Simulation summary

With r²SCAN+U, we obtain for strontium nickel oxide (Sr3Ni2O6) (space group R-3c, rhombohedral) a C11 of 228 GPa, a C12 of 83.8 GPa, a C13 of 64.1 GPa, a C33 of 277 GPa, a C44 of 61.4 GPa and a C14 of 2.9 GPa.

With DFT (r2SCAN), we obtain for Ca4Cu2Al3 (space group C2/m) a C46 of -9.7 GPa.